Simulation summary

the β-Ga2O3/β-(AlxGa1−x)2O3 (x = 0.375) heterojunction, (010) orientation, at the in-plane lattice constant of β-Ga2O3 was studied in a dielectric-dependent hybrid+SOC, where its barrier height for electrons going from the first layer to the second layer equals 0.748 eV, its calculated bandgap of the first layer equals 5.04 eV and its calculated bandgap of the second layer equals 5.78 eV.

Within r2SCAN+rVV10, SnS2(0001) [P-3m1]/Sr2NI(10-11) [R-3m] is found to have an ideal work of separation (W_sep) of 0.262 J m⁻², a shortest nearest-neighbour distance across the interface of 3.19 angstrom and an interface dipole barrier of 1.25 eV.

Within HSE06+SOC, the In0.125Ga0.875As0.8125P0.1875/InxGa1−xP (x = 0.4375) heterojunction, (001) orientation, at the in-plane lattice constant of GaAs is found to have a barrier height for electrons going from the first layer to the second layer of 0.232 eV, a barrier height for holes going from the first layer to the second layer of 0.421 eV, a calculated bandgap of the first layer of 1.30 eV and a calculated bandgap of the second layer of 1.95 eV.

SiO2(001) [P4_12_12]/HfO2(001) [Pbca] was studied in r2SCAN+rVV10, where its ideal work of separation (W_sep) equals 1.96 J m⁻², its shortest nearest-neighbour distance across the interface equals 1.67 angstrom and its interface dipole barrier equals 0.0685 eV.

Within r2SCAN+rVV10, FeAl3Si2(001) [Pbcn]/Ba2SnO4(001) [I4/mmm] (remark: this method failed a lab check: work of separation) is found to have an ideal work of separation (W_sep) of 2.00 J m⁻².

Pd2HfIn [Fm-3m] was studied in r2SCAN meta-GGA, where its atomic volume equals 17.5 Å^3/atom.

α-FeSi2 on Si(001) was studied in r2SCAN meta-GGA, where its interfacial energy equals 1.25 J m⁻².

the TiN(001)–Zr-terminated CaZrO3(010) interface was studied in r2SCAN+rVV10, where its interface spacing equals 2.11 angstrom.

Within r2SCAN+rVV10, monolayer PtSSe stacked on monolayer phosphorene is found to have an E_b of 17.8 meV/Å², an interlayer separation of 3.43 angstrom and an interfacial dipole step ΔV of 0.0172 eV.

Within r2SCAN+rVV10, F-43m AlSb(110) on F-43m BeSe(110) is found to have an ideal work of separation (W_sep) of 0.239 J m⁻², a shortest nearest-neighbour distance across the interface of 2.39 angstrom and an interface dipole barrier of -0.128 eV.

CaF2(110) [Fm-3m]/Ga2AsP(001) [P-4m2] [zincblende (100)], fit 4 was studied in r2SCAN+rVV10 with HSE06 band edges, where its barrier height for holes going from the film to the substrate equals -6.01 eV and its barrier height for electrons going from the substrate to the film equals 1.72 eV.

the Ta(110)–CaTiO3(100) interface was studied in r2SCAN+rVV10 (remark: this method failed a lab check: a work of adhesion's change between two substrates), where its separation work equals 2.22 J m⁻², its work of adhesion (capped at twice the metal surface energy) equals 2.22 J m⁻² and its θ_c equals 103 deg.

YPa2C3 [I4/mmm] was studied in r2SCAN meta-GGA, where its atomic volume equals 16.5 Å^3/atom.

CaO(100) [Fm-3m]/Ca2SnO4(101) [Pbam] was studied in r2SCAN+rVV10 with HSE06 band edges, where its barrier height for holes going from the film to the substrate equals 1.03 eV and its barrier height for electrons going from the substrate to the film equals 1.87 eV.

Within r2SCAN+rVV10, bilayer TaNiTe5 is found to have an interlayer normal stiffness of 58.1 GPa/nm, a shear stiffness per unit area of 11.7 GPa/nm and a vdW gap between facing atomic planes of 2.26 angstrom.

Within r2SCAN+rVV10 with HSE06 band edges, NaBr(100) [Fm-3m]/AgCd2GaS4(100) [Pmn2_1] is found to have a barrier height for holes going from the film to the substrate of -1.34 eV and a barrier height for electrons going from the substrate to the film of 1.77 eV.

a (221)-oriented PaNi2OsBe2 surface [Cmmm] (nonmagnetic calculation) was studied in DFT-LDA, where its E_surf equals 2.51 J m⁻².

Li2Mg5S6 [P4_2/nmc] was studied in DD-r2SCANH, where its calculated energy band gap equals 5.43 eV.

Within r2SCAN+rVV10, IrO2(110) [P4_2/mnm]/CaSc2O4(001) [Pnma] (remark: this method failed a lab check: work of separation) is found to have an ideal work of separation (W_sep) of 1.32 J m⁻².

Within r2SCAN+rVV10 with HSE06 band edges, Fd-3m C(110) on Fd-3m Ge(111), fit 3 is found to have a barrier height for holes going from the film to the substrate of -1.38 eV and a barrier height for electrons going from the substrate to the film of 3.26 eV.

DyNi2Si2 [I4/mmm] was studied in r2SCAN meta-GGA (remark: 4f moments left out), where its net magnetization equals 0.00 Bohr magnetons per atom.

Within r2SCAN+rVV10 with HSE06 band edges, LiI(111) [Fm-3m]/AgAlTe2(101) [I-42d] is found to have a barrier height for holes going from the film to the substrate of -0.779 eV and a barrier height for electrons going from the substrate to the film of 2.22 eV.

Within r2SCAN+rVV10, HfO2(111) [P2_1/c]/LaCuO2(01-12) [R-3m] is found to have an ideal work of separation (W_sep) of 1.47 J m⁻², a shortest nearest-neighbour distance across the interface of 2.06 angstrom and an interface dipole barrier of 1.68 eV.

P-3m1 MgCl2(0001) on R-3m B6As(0001) was studied in r2SCAN+rVV10, where its ideal work of separation (W_sep) equals 0.216 J m⁻², its shortest nearest-neighbour distance across the interface equals 3.37 angstrom and its interface dipole barrier equals -0.322 eV.

Within r2SCAN+rVV10 with HSE06 band edges, PtTeSe on HfSe2 is found to have a barrier height for electrons going from the bottom layer to the top layer of 0.222 eV.

Within r2SCAN meta-GGA, a (310)-oriented Y4RuAs3 surface [Pm-3m] (remark: perhaps lowered by a distortion) is found to have an E_surf of 0.83 J m⁻².

Within r2SCAN+rVV10, LiOH(001) [P4/nmm]/HfS3(001) [P2_1/m] is found to have an ideal work of separation (W_sep) of 0.246 J m⁻², a shortest nearest-neighbour distance across the interface of 2.67 angstrom and an interface dipole barrier of -0.307 eV.

the Mo(110)–La-terminated La2SiO5(010) interface was studied in r2SCAN+rVV10 with HSE06 band edges, where its electron Schottky barrier equals 2.02 eV.

Within HSE06+SOC, the In0.5Al0.3125Ga0.1875As/GaAs1−xSbx (x = 0.9375) heterojunction, (110) orientation, at the in-plane lattice constant of InP is found to have a barrier height for electrons going from the first layer to the second layer of 0.354 eV, a barrier height for holes going from the first layer to the second layer of -1.03 eV, a calculated bandgap of the first layer of 1.11 eV and a calculated bandgap of the second layer of 0.428 eV.

Within r2SCAN+rVV10 with HSE06 band edges, monolayer SiH stacked on monolayer Sb2Te2Se (remark: this method failed a lab check: barrier for holes) is found to have a barrier height for holes going from the bottom layer to the top layer of 0.370 eV.

Im-3m Mo(100) on I4/mmm WSi2(001), fit 2 was studied in r2SCAN+rVV10, where its ideal work of separation (W_sep) equals 5.74 J m⁻², its shortest nearest-neighbour distance across the interface equals 2.67 angstrom and its work function difference (film minus the substrate) equals -0.690 eV.

Rh in the Cu matrix was studied in r2SCAN meta-GGA, where its SFE slope dγ_SF/dc equals 2.22 mJ/m² per at.%, its γ_SF of the pure metal equals 51.1 mJ/m² and its volume change per dissolved impurity atom equals 2.98 Å³.